Task: estimate the HSE06 ΔSCF on r²SCAN+rVV10 geometries result for a surface Hf atom (bonded to 6 O, and to N of the adsorbate; 3.0 Å below the adsorbate-free surface's top heavy atom) beside intact adsorbed aniline on amorphous HfO₂ surface at a coverage of 6.7 OH per nm² (coverage 0.84 per nm²) (remark: its lab check passed, but had no case like this; one small patch, and a learned potential made the glass; its calibration, in a metal, may not carry over; less sure for a transition metal in a compound).
Answer: core-level Hf 4f7/2 binding energy (from the vacuum level of the adsorbate-free surface, calibrated to one measured line) 20.83 eV